DFT results

formula; system; theory; remark; shortest Ni-Mo distance from the solute [Å]; shortest Ni-N distance from the solute [Å]; Bader charge of the Ni solute [e]; Hirshfeld magnetic moment of the Ni solute [μB]; Voronoi volume of the Ni solute [Å³]
Ni at the Mo/TiN coincidence phase boundary, (110) plane of Mo against the N-terminated (111) plane of TiN; most stable site, one solute atom per 0.98 nm², matched at 14:13 surface cells, rotated by 0.8°, TiN strained by 0.2% and -2.7%; r2SCAN; an idealized interface, with no sites tried inside the TiN; 2.64; 3.51; -0.50; 0.00; 15.6